According to RPBE//rev-vdW-DF2, the reaction CHC(O)CCHO* → CC(O)CCHO* + H* on Ir(100) has an energy barrier for the surface reaction from the adsorbed initial state of 1.10 eV.